We ran r2SCAN+SOC on Ti3Pd7(100) surface (C2/m, no. 12) (13.7 Å thin film) (remark: doubtful: it includes the strain energy of another functional's geometry) and found that its specific surface energy is 2.0 J/m2. When CdZnSSe(100) surface (Pmn2_1, no. 31) (8.1 Å thin film) is calculated with HSE06, the ⟨d_NN⟩ is 2.377 Å, the slab thickness d between the centres of the outermost atoms is 6.463 Å and the minimum nearest-neighbour distance is 2.257 Å. When BeHg4Te5(010) surface (Cm, no. 8) (4.5 Å thin film) is calculated with PBEsol, the EA is 3.6 eV. We ran LDA on TaMn(110) surface (Pm-3m, no. 221) (8.6 Å thin film) (remark: doubtful: it includes the strain energy of another functional's geometry) and found that its specific surface energy is 3.5 J/m2. We ran r2SCAN on the (010) surface of Fe2HfSi2 (Pbcm) (6.9 Å film) (remark: doubtful) and found that its DOS within ~0.2 eV of E_F is 0.484 states/eV per atom, its spin polarization near E_F is 23.48 % and its maximum spin magnetic moment on a single atom is 2.127 μ_B. We ran rev-vdW-DF2 on PdAgZn2(110) surface (Fm-3m, no. 225) (8.7 Å thin film) and found that its E_vac − E_F is 4.9 eV. When Ti2FeIn (P4/mmm) is calculated with LDA, the DOS within ~0.2 eV of E_F is 1.104 states/eV per atom and the average v_F is 1.809 10⁵ m/s. When Ba2AgSbO6 (I4/m, no. 87) is calculated with r2SCAN+D4, the enthalpy of formation is -2.0 eV per atom. When a neutral Ge vacancy (4-fold site) in IrGe2 (C2/m) (36-atom cell) is calculated with HSE12s, the DOS within ~0.4 eV of E_F is 0.319 states/eV per atom. We ran PBEsol on TaWCr2(110) surface (Fm-3m, no. 225) (8.6 Å thin film) and found that its E_vac − E_F is 4.8 eV. When CeFe2P2(100) surface (I4/mmm, no. 139) (3.8 Å thin film) is calculated with HSE06, the theoretical electronic band gap is 0.0 eV. We ran HSE06 on Al substituting for Zn (site 5 of 6) in Cd2Zn6S5Te3 (P3m1) (1 in 18) (remark: doubtful: it includes the strain energy of another functional's geometry) and found that its substitutional energy is 1.1 eV. We ran r2SCAN on Y2BiO2 (I4/mmm) and found that its a is 3.868 Å and its cell parameter along the c axis is 13.49 Å. When it is measured, a = 3.873, c = 13.25 Å (ThCr2Si2 type, polycrystal, as-synthesized sample A, powder XRD Rietveld). We ran PBEsol on Sc2CrPt9 (P4/mmm, no. 123) and found that its DOS within ~0.4 eV of E_F is 0.788 states/eV per atom, its spin polarization near E_F is 34.49 % and its maximum spin magnetic moment on a single atom is 2.608 μ_B. When Ag at the Al position (Ag_Al) (next to 8 Al and 4 Ti) in r-TiAl2 (1 of 16 replaced) is calculated with optPBE-vdW (remark: doubtful: it includes the strain energy of another functional's geometry), the substitutional energy is 0.6 eV. When a neutral C interstitial defect (C_i) in Zn3GeSb4 (I-42m, no. 121) (32-atom cell, chemical potentials of the pure elements) is calculated with PBEsol, the formation energy E_f is 2.8 eV. When a sheet of Lu2CAt2 (P-3m1) (2 layers) is calculated with rVV10, the energy of cleavage is 0.4 J/m2. We ran r2SCAN on Co2Ni8Zn(001) surface (C2/m, no. 12) (10.6 Å thin film) and found that its DOS within ~0.2 eV of E_F is 0.826 states/eV per atom, its spin polarization near E_F is -63.98 % and its maximum spin magnetic moment on a single atom is 2.159 μ_B. When a neutral S monovacancy (V_S) (next to 1 Sn and 2 Zr) in Zr2Sn3S3Se7 (Cm, no. 8) (30-atom cell, chemical potentials of the pure elements) is calculated with r2SCAN (remark: doubtful: it includes the strain energy of another functional's geometry), the formation energy E_f is 2.3 eV. We ran r2SCAN on LaIr2GeSi(100) surface (I4mm, no. 107) (8.3 Å thin film) and found that its ⟨d_NN⟩ is 2.503 Å, its slab thickness d between the centres of the outermost atoms is 6.809 Å and its minimum nearest-neighbour distance is 2.285 Å. We ran PBEsol on Pt5Pd2Zn (Pbam, no. 55) and found that its DOS within ~0.4 eV of E_F is 1.092 states/eV per atom. We ran PBEsol on Ti2NbAl3 (P-3m1, no. 164) and found that its V/N is 16 Å³ per atom. We ran r2SCAN on Co5Pd3(11-20) surface (R3m, no. 160) (3.9 Å thin film) and found that its specific surface energy is 2.0 J/m2. When BaHfAs2O8 (P-3, no. 147) is calculated with HSE06, the enthalpy of formation is -2.3 eV per atom.